Simulation summary

tetragonal lead dioxide (PbO2) (No. 87), (110)-oriented surface, d_slab = 15.9 Å by vdW-DF -> ionization potential 7.63 eV
tetragonal AlGa4Sb5 (No. 82), (100)-oriented surface, d_slab = 19.4 Å by HSE06 hybrid DFT -> ionization potential 5.07 eV